First-principles data

- argutite (GeO2), Rh_Ge defect, charge 0, spin 1/2, about D2h symmetry, nucleus: O with 3 Ge at 1.87 to 1.92 Å, 3.46 Å from the atom with the most spin, mean of 4 alike: PBEsol on HSE06 geometries isotropic ¹⁷O HFCC 0.96 MHz, anisotropic part b of the ¹⁷O hyperfine interaction (A∥ = a_iso + 2b) 0.40 MHz, nuclear quadrupole coupling constant of ¹⁷O 7.71 MHz, local spin population from Voronoi analysis 0.003 electrons
- HCHO on CH2CHCH2-precovered Rh(111) (3.0 CH2CHCH2/nm²), supercell area of 1.01 nm²: r2SCAN+rVV10//rev-vdW-DF2 (remark: the same calculation in rev-vdW-DF2 missed its lab check on clean surfaces; the slab's lower magnetic state isn't used) adsorption energy, with more negative values meaning stronger binding -1.40 eV, change in adsorption energy relative to the clean surface (positive = weaker binding) 0.00 eV